Relaxed structures from a DFT study of these cases:
- C on Si's site with added F near the interface of SiO2 on the polar faces of 4H-SiC
- C on Si's site near the interface of SiO2 on the polar faces of 4H-SiC

They can include metastable forms and reference structures, such as a clean host or a free molecule. Learned potentials proposed many of the starting structures, and made any amorphous part.

A periodic cell (C92FH8O63Si119, charge +1), relaxed in r2SCAN:
283
Lattice="11.0972 0 0 -0.4268 11.089 0 -0.8096 0.6209 25.9901" pbc="T T T"
C 4.04 4.596 0.512
C 4.912 1.586 0.64
C 3.156 7.579 0.638
C 7.947 0.994 0.724
C 1.879 2.326 0.735
C 0.956 5.256 0.72
C 6.142 6.82 0.701
C 8.262 8.982 0.696
C 10.84 0.061 0.751
C 10 3.002 0.765
C 7.007 3.841 0.758
C 9.166 6.02 0.802
C 0.17 8.241 0.805
C 5.291 9.769 0.783
C 2.303 10.501 0.763
Si 3.612 2.852 1.222
Si 2.732 5.813 1.177
Si 6.576 2.125 1.326
Si 0.599 3.523 1.345
Si 5.72 5.087 1.288
Si 7.838 7.277 1.343
Si 4.865 8.041 1.336
Si 7.021 10.273 1.264
Si 1.448 0.609 1.366
Si 8.713 4.267 1.356
Si -0.243 6.539 1.426
Si 1.879 8.761 1.357
Si 9.97 9.452 1.368
Si 4.018 10.993 1.356
Si 9.624 1.314 1.472
C 6.572 2.099 3.215
C 3.608 2.853 3.155
C 0.62 3.547 3.22
C 8.706 4.299 3.229
C 5.709 5.073 3.194
C 2.72 5.807 3.15
C 7.858 7.275 3.233
C 4.864 8.03 3.228
C 7.022 10.262 3.195
C 4.018 10.984 3.241
C 1.46 0.616 3.253
C 9.596 1.332 3.31
C -0.253 6.516 3.285
C 1.881 8.739 3.264
C 9.989 9.47 3.257
Si 6.156 0.38 3.85
Si 3.175 1.135 3.845
Si 8.28 2.566 3.845
Si 5.299 3.345 3.826
Si 2.33 4.08 3.804
Si 10.431 4.763 3.814
Si 7.423 5.552 3.841
Si 4.425 6.303 3.826
Si 6.58 8.524 3.849
Si 0.203 1.845 3.895
Si 1.438 7.009 3.907
Si 9.558 7.756 3.882
Si 3.586 9.257 3.872
Si 0.606 9.979 3.879
Si 8.717 10.7 3.888
C 6.156 0.373 5.748
C 8.275 2.533 5.718
C 5.313 3.353 5.736
C 2.34 4.088 5.724
C 10.408 4.689 5.652
C 7.437 5.55 5.747
C 4.423 6.319 5.739
C 3.184 1.143 5.756
C 0.204 1.846 5.781
C 9.535 7.776 5.776
C 6.581 8.523 5.77
C 3.575 9.258 5.774
C 0.612 9.993 5.783
C 8.725 10.702 5.779
C 1.353 6.986 5.873
Si 0.645 3.578 6.332
Si 8.708 4.247 6.277
Si 5.723 5.092 6.348
Si 1.488 0.636 6.393
Si 9.582 1.344 6.363
Si 6.58 2.099 6.356
Si 3.619 2.868 6.372
Si 2.726 5.811 6.39
Si 10.545 6.348 6.401
Si 7.859 7.279 6.422
Si 4.871 8.044 6.376
Si 1.867 8.749 6.407
Si 10.012 9.486 6.393
Si 7.013 10.249 6.396
Si 4.03 10.994 6.385
C 9.475 5.672 8.009
C 8.892 4.259 8.133
C 9.617 1.352 8.244
C 6.633 2.164 8.243
C 0.692 3.637 8.231
C 5.79 5.151 8.236
C 1.512 0.685 8.292
C 3.659 2.901 8.28
C 2.814 5.844 8.3
C 4.907 8.091 8.278
C 1.972 8.87 8.305
C 10.045 9.517 8.295
C 7.029 10.325 8.293
C 4.08 11.057 8.288
C 7.909 7.436 8.362
F 0.391 6.871 8.607
Si 10.115 3.049 8.827
Si 7.075 3.9 8.793
Si 7.901 0.951 8.913
Si 4.937 1.686 8.936
Si 1.967 2.407 8.924
Si 4.105 4.617 8.924
Si 6.171 6.876 8.924
Si 3.224 7.596 8.944
Si 5.334 9.818 8.935
Si 2.398 10.586 8.93
Si -0.624 11.282 8.916
Si 1.227 5.229 8.996
C 8.889 6.493 8.98
Si 0.324 8.555 9.028
Si 8.307 9.148 8.963
C 9.065 6.237 10.466
C 10.074 3.135 10.685
C 7.004 3.897 10.65
C 7.897 0.973 10.824
C 1.931 2.45 10.831
C 4.057 4.646 10.829
C 1.054 5.372 10.826
C 6.15 6.881 10.805
C 3.196 7.611 10.845
C 0.212 8.384 10.836
C 8.309 9.123 10.838
C 5.325 9.828 10.842
C 2.355 10.575 10.819
C -0.645 11.323 10.806
C 4.906 1.695 10.866
Si 8.749 4.421 11.012
Si -0.283 6.623 11.329
Si 1.495 0.721 11.43
Si 6.629 2.219 11.441
Si 5.791 5.133 11.393
Si 7.854 7.378 11.399
Si 10.016 9.62 11.448
Si 9.602 1.476 11.454
Si 3.626 2.939 11.513
Si 0.613 3.644 11.472
Si 2.789 5.886 11.479
Si 4.904 8.113 11.492
Si 1.93 8.861 11.466
Si 7.028 10.346 11.469
Si 4.046 11.051 11.5
C 8.768 4.444 12.751
C -0.296 6.597 13.234
C 1.491 0.731 13.283
C 5.831 5.131 13.268
C 7.908 7.334 13.281
C 1.893 8.852 13.325
C 10.028 9.626 13.298
C 9.599 1.515 13.429
C 6.641 2.241 13.37
C 0.578 3.677 13.409
C 2.792 5.905 13.371
C 4.928 8.108 13.427
C 7.031 10.342 13.351
C 4.036 11.036 13.418
C 3.601 2.969 13.472
Si 8.376 2.958 13.829
Si 10.208 4.857 13.816
Si 7.652 5.5 13.772
Si 9.601 7.876 13.848
Si 4.571 6.348 13.94
Si 1.417 7.119 13.882
Si 0.631 10.104 13.919
Si 6.184 0.494 13.98
Si 3.179 1.199 13.988
Si 0.238 1.927 14.012
Si 5.368 3.466 13.973
Si 6.671 8.587 13.984
Si 8.736 10.843 13.96
Si 2.261 4.24 14.057
Si 3.572 9.272 14.067
C 8.735 4.467 15.093
H 1.194 7.151 15.325
O 9.553 7.989 15.478
O 6.062 0.507 15.589
O 2.966 1.082 15.616
O 5.535 3.672 15.601
O 4.813 6.205 15.562
O 7.009 8.607 15.608
O 0.682 10.268 15.559
O 8.747 10.569 15.587
O 0.44 1.714 15.669
O 1.995 4.514 15.667
O 3.333 8.993 15.675
H 8.711 4.486 16.18
Si 8.507 9.052 16.151
Si 1.541 0.6 16.254
Si 5.199 4.954 16.538
H 10.406 1.803 17.133
Si 2.4 5.169 17.108
O 2.435 6.787 17.072
Si 3.077 8.281 17.132
Si 6.227 0.784 17.161
O 7.452 1.82 17.328
O 3.884 4.609 17.409
O 6.286 5.318 17.667
O 8.781 8.986 17.712
O 4.887 1.476 17.766
O 4.541 8.199 17.796
O 6.088 10.425 17.843
O 1.655 0.455 17.85
O 10.011 1.541 17.975
O 2.084 9.138 18.077
O 1.504 4.617 18.334
Si 8.605 2.178 18.405
O 8.733 3.801 18.52
Si 5.586 9.095 18.632
O 8.96 6.507 18.698
Si 8.4 8.011 18.945
O 6.787 8.092 19.031
Si 1.476 10.356 18.962
Si 4.559 2.245 19.163
O 2.996 2.634 19.276
Si 5.893 5.071 19.267
O 5.496 3.514 19.413
Si 8.714 5.104 19.488
Si 1.883 3.73 19.658
H 4.841 5.965 19.736
O 0.064 10.042 19.668
O 8.146 1.471 19.789
O 4.864 9.597 19.97
O 7.24 5.26 20.143
O 0.527 3.019 20.19
O 2.509 10.694 20.181
O 4.965 1.199 20.317
O 9.044 8.612 20.284
O 9.812 4.894 20.647
Si 4.062 10.792 20.679
Si 10.089 9.712 20.833
O 2.435 4.674 20.883
Si 8.664 1.185 21.29
Si -0.515 3.62 21.293
O 9.253 11.008 21.325
O 9.517 2.498 21.727
O 1.044 6.713 21.757
O -0.245 9.032 22.091
O 7.352 0.942 22.23
Si 1.647 5.264 22.179
O 4.522 10.67 22.228
O 0.411 4.228 22.499
Si 0.172 7.635 22.763
Si 5.625 11.517 23.078
O 9.948 6.778 23.197
O 2.522 5.527 23.515
O 5.219 1.559 23.847
O 8.828 4.424 24.091
O 1.106 7.897 24.069
O 4.04 3.663 24.22
O 9.759 1.983 24.303
O 5.074 5.938 24.323
O 3.914 8.121 24.275
O 6.656 8.208 24.278
O 2.393 10.069 24.343
O 8.698 10.324 24.327
O 6.153 10.624 24.306
O -0.009 11.178 24.332
O 2.604 1.526 24.365
Si 9.58 5.847 24.459
Si 3.656 5.149 24.609
Si 4.048 2.167 24.746
Si 5.306 7.467 24.821
Si 2.424 8.514 24.774
Si 7.301 9.63 24.829
Si 1.489 11.262 24.904
Si 9.623 11.575 24.874
Si 8.791 3.077 25.026
O 7.441 2.09 25.315
O -0.104 5.633 25.277
O 8.538 6.733 25.346
H 1.002 2.943 25.629
H 6.215 4.453 25.653
H -0.646 8.819 25.699
H 4.45 10.398 25.68

A periodic cell (C92FH8O63Si119, charge +1), relaxed in r2SCAN:
283
Lattice="11.0972 0 0 -0.4268 11.089 0 -0.8096 0.6209 25.9901" pbc="T T T"
C 4.031 4.673 0.512
C 3.136 7.66 0.626
C 10.822 0.165 0.746
C 7.931 1.084 0.731
C 4.907 1.667 0.651
C 0.94 5.34 0.725
C 6.122 6.902 0.688
C 8.247 9.07 0.688
C 1.858 2.425 0.761
C 9.983 3.095 0.78
C 7.003 3.93 0.781
C 9.153 6.109 0.802
C 0.153 8.33 0.794
C 5.269 9.852 0.775
C 2.285 10.594 0.761
Si 3.6 2.935 1.23
Si 2.72 5.892 1.173
Si 7.001 10.364 1.248
Si 6.568 2.215 1.349
Si 5.708 5.171 1.289
Si 7.817 7.363 1.323
Si 4.842 8.121 1.321
Si 1.862 8.849 1.344
Si 9.955 9.553 1.345
Si 1.429 0.703 1.37
Si 0.574 3.62 1.382
Si 8.71 4.361 1.382
Si -0.256 6.625 1.423
Si 4.002 11.076 1.359
Si 9.604 1.412 1.486
C 6.57 2.194 3.243
C 3.594 2.936 3.166
C 5.699 5.153 3.197
C 2.709 5.885 3.15
C 7.832 7.366 3.203
C 4.838 8.108 3.209
C 1.864 8.83 3.247
C 9.97 9.591 3.218
C 7 10.36 3.174
C 4.002 11.067 3.244
C 1.439 0.713 3.257
C 9.571 1.445 3.329
C 0.588 3.656 3.272
C 8.709 4.404 3.263
C -0.266 6.616 3.282
Si 5.284 3.426 3.839
Si 2.315 4.16 3.824
Si 7.413 5.641 3.835
Si 4.415 6.379 3.822
Si 9.538 7.881 3.81
Si 6.549 8.621 3.803
Si 6.138 0.47 3.853
Si 3.158 1.214 3.851
Si 0.183 1.94 3.918
Si 8.272 2.689 3.899
Si 10.413 4.892 3.896
Si 1.434 7.1 3.89
Si 3.566 9.335 3.866
Si 0.587 10.069 3.865
Si 8.691 10.808 3.873
C 9.499 7.938 5.647
C 5.3 3.417 5.746
C 2.33 4.145 5.744
C 7.429 5.656 5.739
C 4.421 6.372 5.734
C 6.533 8.627 5.706
C 6.136 0.458 5.752
C 3.167 1.2 5.76
C 0.183 1.944 5.802
C 8.274 2.704 5.804
C 10.409 4.891 5.803
C 1.369 7.075 5.844
C 3.556 9.315 5.77
C 0.591 10.07 5.764
C 8.683 10.835 5.759
Si 7.827 7.415 6.266
Si 1.467 0.699 6.395
Si 9.559 1.461 6.388
Si 6.568 2.172 6.381
Si 3.61 2.911 6.389
Si 0.638 3.667 6.391
Si 8.711 4.436 6.413
Si 5.725 5.142 6.35
Si 2.733 5.852 6.403
Si 10.603 6.661 6.381
Si 4.854 8.095 6.36
Si 1.846 8.806 6.405
Si 9.967 9.623 6.354
Si 6.984 10.329 6.377
Si 4.007 11.039 6.387
C 8.036 7.45 8.132
C 5.839 5.113 8.237
C 9.631 6.944 8.179
C 9.973 9.688 8.245
C 1.497 0.665 8.29
C 9.578 1.471 8.267
C 6.604 2.146 8.269
C 3.664 2.873 8.298
C 0.708 3.594 8.285
C 2.936 5.768 8.303
C 4.936 8.057 8.259
C 1.82 8.731 8.291
C 6.996 10.328 8.275
C 4.019 10.996 8.289
C 8.802 4.5 8.36
F 0.565 6.32 8.496
Si -0.227 0.251 8.909
Si 7.888 0.946 8.924
Si 1.973 2.344 8.941
Si 10.1 3.135 8.911
Si 7.042 3.854 8.882
Si 4.182 4.572 8.935
Si 6.266 6.828 8.864
Si 3.211 7.53 8.924
Si -0.037 8.328 8.888
Si 8.306 9.151 8.88
Si 5.314 9.784 8.917
Si 2.306 10.474 8.916
Si 4.905 1.624 8.951
C 9.179 5.837 8.997
Si 1.415 5.084 9.067
C 9.178 5.964 10.489
C 7.003 3.795 10.719
C 7.906 0.897 10.835
C 10.104 3.049 10.754
C 4.102 4.571 10.846
C 6.217 6.797 10.757
C 3.221 7.526 10.828
C 0.175 8.239 10.757
C 8.323 9.023 10.768
C 5.331 9.756 10.821
C 2.337 10.478 10.803
C -0.642 11.25 10.801
C 4.905 1.606 10.88
C 1.953 2.365 10.85
C 1.143 5.256 10.882
Si 8.749 4.265 11.124
Si -0.221 6.493 11.335
Si 7.928 7.263 11.326
Si 1.5 0.633 11.428
Si 5.822 5.063 11.417
Si 1.905 8.751 11.402
Si 10.031 9.516 11.396
Si 7.04 10.251 11.442
Si 9.616 1.382 11.481
Si 6.622 2.115 11.48
Si 3.646 2.861 11.528
Si 0.652 3.554 11.524
Si 2.841 5.805 11.509
Si 4.937 8.031 11.456
Si 4.036 10.955 11.486
C 8.773 4.309 12.839
C -0.265 6.481 13.239
C 7.954 7.227 13.224
C 1.504 0.639 13.28
C 5.855 5.054 13.291
C 1.894 8.749 13.28
C 10.045 9.526 13.258
C 7.049 10.244 13.325
C 6.647 2.139 13.407
C 2.828 5.821 13.398
C 4.954 8.016 13.395
C 4.042 10.937 13.403
C 9.611 1.416 13.452
C 3.619 2.883 13.485
C 0.6 3.58 13.451
Si 7.673 5.41 13.807
Si 9.634 7.776 13.818
Si 8.384 2.847 13.905
Si 10.229 4.754 13.865
Si 1.439 7.027 13.884
Si 6.701 8.485 13.935
Si 0.646 10.005 13.895
Si 8.755 10.737 13.941
Si 6.191 0.384 13.98
Si 3.193 1.105 13.981
Si 0.253 1.827 14.027
Si 5.381 3.381 13.992
Si 4.596 6.271 13.955
Si 3.579 9.171 14.03
Si 2.286 4.152 14.081
C 8.755 4.392 15.162
H 1.215 7.084 15.325
O 9.578 7.887 15.449
O 0.698 10.168 15.54
O 6.068 0.377 15.591
O 2.985 0.98 15.608
O 5.542 3.606 15.618
O 4.841 6.147 15.578
O 7.035 8.485 15.562
O 3.338 8.889 15.64
O 8.762 10.459 15.565
O 0.455 1.612 15.679
O 2.022 4.431 15.689
Si 8.524 8.941 16.121
Si 1.56 0.499 16.242
H 8.736 4.439 16.248
Si 5.218 4.894 16.553
H 10.437 1.718 17.149
Si 2.42 5.101 17.124
O 2.45 6.716 17.078
Si 3.089 8.211 17.116
Si 6.24 0.708 17.154
O 7.474 1.741 17.291
O 3.907 4.552 17.43
O 4.907 1.427 17.747
O 6.307 5.257 17.68
O 8.78 8.895 17.685
O 4.551 8.152 17.788
O 1.25 11.473 17.838
O 6.097 10.366 17.873
O 10.024 1.478 17.989
O 2.094 9.071 18.059
O 1.52 4.554 18.349
Si 8.61 2.119 18.384
O 8.736 3.741 18.497
Si 5.592 9.029 18.647
O 8.967 6.439 18.686
Si 8.406 7.941 18.935
Si 1.488 10.287 18.95
O 6.794 8.024 19.038
Si 4.579 2.183 19.152
O 3.021 2.583 19.291
Si 5.913 5.003 19.278
O 5.522 3.444 19.417
Si 8.727 5.037 19.476
O 0.062 9.997 19.638
Si 1.904 3.675 19.676
O 8.126 1.439 19.771
H 4.86 5.894 19.754
O 4.87 9.513 19.994
O 0.557 2.952 20.214
O 7.263 5.191 20.151
O 2.516 10.62 20.175
O 4.982 1.119 20.289
O 9.061 8.553 20.264
O 9.838 4.832 20.621
Si 4.067 10.725 20.678
Si 10.084 9.679 20.803
O 2.438 4.64 20.895
Si 8.649 1.15 21.269
Si -0.501 3.567 21.294
O 9.222 10.96 21.285
O 9.524 2.447 21.713
O 1.038 6.693 21.751
O -0.23 9.036 22.068
O 7.334 0.933 22.211
Si 1.638 5.243 22.179
O 4.515 10.647 22.234
O 0.406 4.202 22.502
Si 0.185 7.644 22.747
Si 5.598 11.539 23.064
O 9.948 6.815 23.19
O 2.505 5.521 23.519
O 5.18 1.591 23.807
O 1.123 7.928 24.043
O 8.794 4.505 24.097
O 4.113 3.735 24.246
O 9.726 2.081 24.306
O 5.053 6.029 24.31
O 3.905 8.223 24.264
O 6.65 8.287 24.271
O 2.346 10.148 24.334
O 8.684 10.419 24.325
O 6.133 10.699 24.326
O -0.029 11.29 24.326
O 2.596 1.623 24.378
Si 9.565 5.913 24.465
Si 3.659 5.208 24.611
Si 4.058 2.233 24.749
Si 5.291 7.554 24.809
Si 2.409 8.592 24.761
Si 7.292 9.71 24.826
Si 1.468 11.357 24.903
Si 9.602 11.677 24.871
Si 8.762 3.168 25.039
O 7.406 2.193 25.325
O -0.121 5.694 25.287
O 8.531 6.813 25.346
H 0.965 3.063 25.656
H 6.225 4.537 25.676
H -0.664 8.897 25.688
H 4.42 10.483 25.673

A periodic cell (C92FH8O63Si119, charge +1), relaxed in r2SCAN:
283
Lattice="11.0972 0 0 -0.4268 11.089 0 -0.8096 0.6209 25.9901" pbc="T T T"
C 4.051 4.622 0.475
C 4.918 1.627 0.632
C 3.16 7.622 0.599
C 10.837 0.113 0.74
C 7.944 1.033 0.73
C 1.875 2.374 0.73
C 0.957 5.294 0.691
C 6.136 6.857 0.678
C 8.26 9.023 0.686
C 2.306 10.566 0.724
C 9.996 3.043 0.761
C 7.009 3.878 0.753
C 9.163 6.06 0.784
C 0.167 8.288 0.772
C 5.288 9.809 0.776
Si 2.748 5.84 1.116
Si 3.613 2.89 1.21
Si 6.578 2.166 1.336
Si 0.593 3.568 1.339
Si 8.713 4.306 1.347
Si 5.717 5.122 1.268
Si 7.829 7.314 1.316
Si 4.86 8.078 1.317
Si 1.885 8.828 1.29
Si 9.968 9.502 1.343
Si 7.017 10.312 1.26
Si 4.018 11.038 1.345
Si 1.446 0.657 1.354
Si -0.243 6.58 1.391
Si 9.618 1.36 1.479
C 3.6 2.888 3.148
C 2.75 5.821 3.061
C 1.451 0.662 3.244
C 6.577 2.141 3.232
C 0.608 3.59 3.221
C 8.704 4.344 3.222
C 5.706 5.099 3.177
C 7.845 7.307 3.2
C 4.859 8.062 3.213
C 1.897 8.823 3.171
C 9.983 9.527 3.227
C 7.016 10.299 3.193
C 4.018 11.03 3.234
C 9.583 1.384 3.324
C -0.235 6.566 3.26
Si 1.537 7.082 3.725
Si 3.166 1.17 3.846
Si 5.287 3.375 3.83
Si 2.322 4.119 3.791
Si 10.417 4.8 3.807
Si 7.411 5.582 3.819
Si 4.427 6.328 3.806
Si 9.537 7.821 3.812
Si 6.572 8.556 3.833
Si 6.153 0.418 3.857
Si 0.195 1.886 3.907
Si 8.278 2.629 3.881
Si 3.587 9.302 3.853
Si 0.604 10.019 3.854
Si 8.708 10.747 3.891
C 1.548 7.088 5.57
C 5.284 3.365 5.737
C 2.314 4.12 5.719
C 10.413 4.826 5.687
C 7.403 5.58 5.714
C 4.418 6.326 5.727
C 9.552 7.807 5.7
C 6.154 0.402 5.759
C 3.161 1.162 5.757
C 0.182 1.899 5.794
C 8.28 2.644 5.784
C 6.581 8.534 5.758
C 3.582 9.291 5.766
C 0.601 10.018 5.762
C 8.71 10.745 5.784
Si -0.192 6.581 5.891
Si 8.699 4.393 6.347
Si 7.861 7.276 6.347
Si 1.459 0.66 6.402
Si 9.56 1.396 6.388
Si 6.562 2.129 6.377
Si 3.581 2.883 6.383
Si 0.617 3.637 6.372
Si 5.686 5.095 6.351
Si 2.712 5.839 6.372
Si 4.856 8.046 6.377
Si 1.871 8.773 6.381
Si 10 9.515 6.393
Si 7 10.257 6.401
Si 4.013 11.013 6.394
F 0.164 6.654 7.462
C 5.645 5.097 8.241
C 1.443 0.662 8.299
C 9.539 1.415 8.265
C 6.562 2.123 8.263
C 3.568 2.878 8.289
C 0.588 3.653 8.267
C 8.68 4.538 8.271
C 2.613 5.842 8.316
C 7.922 7.152 8.277
C 4.857 8.037 8.277
C 1.793 8.72 8.312
C 9.976 9.506 8.292
C 6.998 10.228 8.294
C 3.996 10.995 8.294
C 8.932 6.036 8.664
Si 6.934 3.877 8.84
Si 7.852 0.899 8.924
Si 4.848 1.643 8.947
Si 1.87 2.4 8.939
Si 10.003 3.146 8.867
Si 3.947 4.609 8.934
Si 6.13 6.787 8.896
Si 3.131 7.542 8.948
Si 8.292 8.985 8.92
Si 5.282 9.761 8.932
Si 2.278 10.486 8.932
Si -0.695 11.265 8.924
Si 0.881 5.318 9.101
Si 0.034 8.249 9.088
C 10.203 6.42 9.259
C 9.293 6.139 10.617
C 10.069 3.095 10.725
C 7.008 3.865 10.685
C 7.878 0.924 10.831
C 4.047 4.611 10.844
C 6.196 6.825 10.789
C 8.315 9.052 10.811
C 5.312 9.782 10.837
C 2.33 10.527 10.824
C -0.671 11.275 10.819
C 4.881 1.657 10.874
C 1.904 2.409 10.85
C 3.198 7.564 10.86
C 0.222 8.332 10.936
C 1.094 5.323 10.964
Si 8.775 4.365 11.085
Si 1.474 0.675 11.437
Si 5.786 5.095 11.407
Si 7.922 7.32 11.383
Si 9.586 1.427 11.47
Si 6.61 2.172 11.455
Si 3.603 2.903 11.523
Si 0.614 3.605 11.532
Si 2.801 5.841 11.529
Si -0.169 6.582 11.54
Si 4.916 8.059 11.486
Si 1.929 8.819 11.49
Si 10.018 9.565 11.471
Si 7.022 10.284 11.455
Si 4.028 11.004 11.496
C 8.764 4.389 12.816
C 1.481 0.682 13.295
C 5.829 5.089 13.285
C 7.929 7.279 13.285
C 10.018 9.58 13.327
C 7.03 10.29 13.341
C 9.587 1.468 13.448
C 6.628 2.191 13.384
C 2.81 5.868 13.428
C -0.266 6.544 13.404
C 4.938 8.06 13.427
C 1.904 8.809 13.356
C 4.03 10.99 13.417
C 3.591 2.926 13.484
C 0.57 3.621 13.466
Si 7.646 5.453 13.807
Si 8.36 2.903 13.871
Si 10.202 4.796 13.902
Si 9.604 7.834 13.908
Si 0.632 10.055 13.937
Si 6.178 0.441 13.98
Si 3.172 1.153 13.991
Si 0.23 1.873 14.037
Si 5.359 3.421 13.984
Si 4.581 6.308 13.968
Si 1.458 7.09 13.977
Si 6.677 8.537 13.976
Si 8.725 10.798 13.973
Si 2.26 4.197 14.092
Si 3.584 9.229 14.078
C 8.709 4.406 15.15
H 1.284 7.174 15.419
O 9.529 7.969 15.532
O 6.063 0.446 15.593
O 2.967 1.036 15.621
O 5.528 3.629 15.613
O 4.842 6.173 15.59
O 6.992 8.57 15.607
O 0.685 10.218 15.579
O 8.713 10.547 15.604
O 0.434 1.656 15.692
O 1.997 4.478 15.702
O 3.365 8.95 15.692
H 8.672 4.423 16.236
Si 8.473 9.034 16.176
Si 1.546 0.553 16.266
Si 5.211 4.913 16.555
H 10.419 1.753 17.143
Si 2.416 5.131 17.138
O 2.466 6.747 17.125
Si 6.235 0.744 17.162
Si 3.101 8.245 17.151
O 7.462 1.781 17.313
O 3.899 4.565 17.431
O 6.3 5.273 17.684
O 8.742 8.982 17.74
O 4.901 1.446 17.772
O 4.561 8.163 17.82
O 1.671 0.426 17.862
O 6.094 10.393 17.865
O 10.019 1.516 17.991
O 2.106 9.11 18.089
Si 8.607 2.152 18.396
O 1.512 4.579 18.357
O 8.732 3.775 18.511
O 8.959 6.485 18.697
Si 5.593 9.064 18.66
Si 8.397 7.986 18.965
Si 1.487 10.325 18.968
O 6.786 8.06 19.08
Si 4.573 2.211 19.169
O 3.01 2.599 19.292
Si 5.906 5.032 19.283
O 5.511 3.476 19.433
Si 8.721 5.077 19.482
Si 1.895 3.691 19.675
O 0.064 10.015 19.654
O 8.135 1.456 19.781
H 4.853 5.926 19.753
O 4.86 9.564 19.992
O 0.544 2.977 20.213
O 7.255 5.226 20.156
O 2.504 10.664 20.201
O 4.972 1.162 20.323
O 9.06 8.576 20.3
O 9.832 4.868 20.628
Si 4.059 10.762 20.692
Si 10.093 9.698 20.825
O 2.442 4.645 20.896
Si 8.661 1.169 21.277
Si -0.509 3.596 21.293
O 9.248 10.992 21.307
O 9.514 2.481 21.72
O 1.047 6.701 21.745
O -0.224 9.042 22.086
O 7.351 0.928 22.22
Si 1.643 5.251 22.175
O 4.519 10.652 22.242
O 0.404 4.22 22.502
Si 0.186 7.639 22.745
Si 5.621 11.52 23.069
O 9.951 6.797 23.178
O 2.52 5.52 23.51
O 5.219 1.57 23.827
O 1.126 7.907 24.046
O 8.8 4.459 24.085
O 4.11 3.699 24.203
O 3.927 8.184 24.241
O 2.614 1.59 24.339
O 9.741 2.03 24.294
O 5.077 5.988 24.293
O 6.668 8.245 24.265
O 2.373 10.116 24.308
O 8.702 10.367 24.321
O 6.151 10.657 24.317
O -0.013 11.248 24.309
Si 9.571 5.873 24.439
Si 3.677 5.172 24.585
Si 4.068 2.204 24.731
Si 2.432 8.561 24.738
Si 5.307 7.513 24.795
Si 7.307 9.668 24.821
Si 1.49 11.326 24.869
Si 9.619 11.627 24.862
Si 8.774 3.116 25.023
O 7.427 2.129 25.321
O -0.115 5.644 25.257
O 8.543 6.772 25.329
H 0.993 2.997 25.624
H 6.217 4.475 25.648
H -0.671 8.86 25.666
H 4.449 10.441 25.673
